WC predicts that ScPt2Ag [P4/mmm, no. 123] has a formation enthalpy of -0.85 eV per atom.
PET-MAD-S 1.6 (machine-learned potential) gives Nb3Ru4In [R-3m, no. 166] a formation enthalpy of -0.31 eV per atom.
SevenNet-0 (machine-learned potential) gives Ca3Mg2Ge4 [C2/m, no. 12] a formation enthalpy of -0.55 eV per atom.
HSE06 gives Pd3Cd [P6_3/mmc, no. 194] a formation enthalpy of -0.38 eV per atom.